{"compound": "hafnon (HfSiO₄)", "system": "B_Si-P_Si pair, charge +1, spin 1/2, about Cs symmetry, nucleus: Hf with 8 O at 2.09 to 2.36 Å, 2.36 Å from the atom with the most spin", "method": "HSE06", "remark": "the isotropic part lacks core polarization", "principal ¹⁷⁷Hf hyperfine value (smallest in size) [MHz]": -9.93, "principal ¹⁷⁷Hf hyperfine value (middle in size) [MHz]": -10.2, "principal ¹⁷⁷Hf hyperfine value (largest in size) [MHz]": -11.6}
{"compound": "amorphous SiO2 with one OH group to six Si (modelled as Si36O75H6)", "system": "reaction Si-O + HBr → Si-Br + H-O of one molecule with one Si-O bond, lowest found in a search over such bonds", "method": "r2SCAN on r2SCAN+rVV10 geometries", "remark": "barely checked against measurements; the glass is a bond-switching model; probably about 0.2 eV too low, to judge by coupled cluster on molecules; a higher saddle may lie on the way", "transition-state energy (relative to the free gas and the empty glass) [eV]": 0.94}
{"compound": "gaseous CrO2(OH)(OiPr)⁺", "system": "doublet, cation of: hydroxo(isopropoxo)dioxochromium", "method": "ωB97X-D3(BJ)", "remark": "the ion is at best metastable", "Hirshfeld charge on the Cr atom [e]": 0.88, "Hirshfeld charge on each lone O on the central Cr [e]": -0.20, "Hirshfeld charge on the hydroxo ligand [e]": -0.01, "Hirshfeld charge on the isopropoxo ligand [e]": 0.53, "Hirshfeld spin population on the Cr atom": -0.08, "Hirshfeld spin population on each lone O on the central Cr": 0.05}
{"compound": "α-cristobalite SiO₂(101) slab with single (Q3) silanols at a coverage of 4.9 nm⁻²", "system": "Cu atom (in C5HCuF6O2; bonded to 2 O, and to O of the surface) of the adsorbed product of the step O-H* + Cu(hfac)2 → O-Cu(hfac)* + Hhfac, surface coverage 0.61 nm⁻²", "method": "r2SCAN on r2SCAN+rVV10 geometries", "remark": "the product may have lower forms", "Bader charge of Cu (ground state) [e]": 1.18, "local spin moment of Cu (ground state) [μB]": 0.64}